Simulation summary

AgCN4H4 (P-1), neutral H vacancy (site 3 of 4), 40-atom cell / B3PW91 (remark: doubtful: differences from other cells or methods may come from unequal k-meshes, smearings or other settings) / largest spin moment on one atom: 0.419 μB
cubic NbFeBa2O6 (Fm-3m) / HSE06 (remark: not the ground state) / largest spin moment on one atom: 4.228 μB
rhombohedral ordered InP0.375As0.625 (R3m), neutral v_In (site 3 of 8), calculated in a cell of 48 atoms / PBEsol / largest spin moment on one atom: 0.184 μB
Co2Se3, thin (0001)-oriented layer, about 10 Å thick, with iron in place of the outermost cobalt / PBEsol (remark: doubtful: a label or description may not fit the structure that was computed) / largest spin moment on one atom: 1.166 μB
tetragonal Fe2CaSiP (I4mm), (100) surface, 3.9 Å thick film / HSE06 / largest spin moment on one atom: 2.663 μB
InMnI3, (110) film, about 8 Å thick (on the ordered crystal's own axes), with Cl for the outermost I / r2SCAN / largest spin moment on one atom: 4.398 μB
Mn2GeI6 (P-31m) / LDA (remark: not the ground state) / largest spin moment on one atom: 4.203 μB
orthorhombic ReMo2TaSe8 (Pmm2) / HISS / largest spin moment on one atom: 0.654 μB
VTe2 (R3m), sheet, 1 layer / vdW-DF2 / largest spin moment on one atom: 0.994 μB
trigonal CoMg2Br6 (P-31m) / r2SCAN+rVV10 / largest spin moment on one atom: 2.594 μB
tetragonal NpOI (P4/nmm), 2D slab, N = 3 layers / rVV10+SOC / largest spin moment on one atom: 3.605 μB / largest orbital moment on one atom, in size: 2.897 μB
tetragonal Hf2Ba3O7 (I4/mmm), vanadium incorporated on the Hf sublattice, 1 out of 4 / SCAN / largest spin moment on one atom: 0.976 μB
monoclinic SnMnCa2Se4 (P2/m), neutral v_Ca (site 2 of 2), calculated in a cell of 32 atoms / PBEsol / largest spin moment on one atom: 4.458 μB
rhombohedral IrKF6 (R-3m), (11-20) surface, 7.6 Å thick film / LDA / largest spin moment on one atom: 1.151 μB
Ti2CrMnO8 (Cm) / HSE06 / largest spin moment on one atom: 2.643 μB / energy of mixing from Cr3MnO8 and Ti3MnO8 in the Cm structure: -3.281 meV/atom
tetragonal CoVSrP2 (I-4m2), (100) surface, 3.8 Å thick film / HSE06 / largest spin moment on one atom: 1.985 μB
BaCoO3 (Cmcm), (010) surface, 9.6 Å film / PBEsol (remark: doubtful: the cells may be in different spin or electronic states, so their differences needn't come from the stated change) / largest spin moment on one atom: 1.552 μB
orthorhombic ordered Sr0.75Ca0.25S (Cmmm), N_S (next to 1 Ca and 5 Sr), 1 out of 16 / r2SCAN (remark: doubtful: two programs disagree under PBEsol) / largest spin moment on one atom: 0.870 μB
monoclinic V2CaO5 (P2_1/m) / r2SCAN / largest spin moment on one atom: 0.768 μB
orthorhombic CrSeI (Pmmn), 2D slab, N = 3 layers / LDA / largest spin moment on one atom: 2.921 μB
CsCl-type CoSc / LDA / largest spin moment on one atom: 0.000 μB
NaLiMn2Cl6 (R3) / DD-RSH-CAM / largest spin moment on one atom: 4.689 μB
Mn2As2O7 (C2/m), (110) surface, 15.7 Å film / LDA (remark: not the ground state) / largest spin moment on one atom: 4.766 μB
orthorhombic MoHfO4 (Cmmm) / HSE12s / largest spin moment on one atom: 1.748 μB